DFT results

Pr-Co-Al compound Pr2Co14Al3 (space group #166); DFT-r2SCAN; occupation n_5d per Pr atom 2.6; occupied Pr 5d band center relative to the Fermi level -2.60 eV; occupation n_3d per Co atom 7.8; occupied Co 3d band center relative to the Fermi level -2.66 eV; occupation n_3p per Al atom 2.6; occupied Al 3p band center relative to the Fermi level -3.74 eV
Y-Ni-Ga-Sn compound Y2Ni3GaSn4 (space group #115); DFT-r2SCAN; occupation n_4p per Ga atom 2.3; occupied Ga 4p band center relative to the Fermi level -4.22 eV; occupation n_5s per Sn atom 1.3; occupied Sn 5s band center relative to the Fermi level -8.22 eV; occupation n_5p per Sn atom 3.0; occupied Sn 5p band center relative to the Fermi level -3.54 eV
sodium calcium osmium oxide Na3Ca2OsO6 (space group #12); DFT-r2SCAN; occupation n_5d per Os atom 5.3; Os 5d-band center vs. VBM (occupied states) -4.14 eV; occupation n_2p per O atom 5.2; O 2p-band center vs. VBM (occupied states) -3.06 eV
Cs6PaO6 (space group R-3); r2SCAN+rVV10; occupation n_5p per Cs atom 5.9; occupied Cs 5p band center relative to the Fermi level -8.09 eV; occupation n_6d per Pa atom 1.8; occupied Pa 6d band center relative to the Fermi level -2.10 eV; occupation n_5f per Pa atom 1.6; occupied Pa 5f band center relative to the Fermi level -1.13 eV